First-principles data

DFT-r2SCAN predicts that Ag$_2$ZrY$_3$ (P4/mmm) (remark: metallic, and in good metals electrons carry most of the heat) has a Pugh's ratio B/G of 2.14, a longitudinal sound velocity v$_L$ of 4.09 km s⁻¹, a transverse wave speed c$_T$ of 2.20 km s⁻¹, an average speed of sound of 2.45 km s⁻¹, a Debye temperature of 249 K and a κ$_L$,min of 0.55 W/mK. DFT-r2SCAN predicts that In$_2$Pd$_3$Na$_3$ (P$\bar{6}$2m) has an absorption cross section per particle volume (C$_{abs}$/V) for a small sphere immersed in water, 400 to 700 nm of 24 μm²/μm³ and an absorption cross section per particle volume (C$_{abs}$/V) for a small sphere immersed in water, 700 to 1350 nm of 8.9 μm²/μm³. r2SCAN shifted to the HSE06 gap gives NbCeTlO$_5$ (C2/c) a n$_∞$ of 2.04, an optical dielectric constant of 4.15, a real part of the complex refractive index at 589 nm of 2.10, a long-wavelength birefringence of 0.122, a refractive-index anisotropy at 589 nm of 0.140 and an Abbe's number of 22. r2SCAN+rVV10 predicts that C$_{18}$H$_{26}$Cl$_2$N$_2$ (P$\bar{1}$) has an electron effective mass of 8.50 m₀.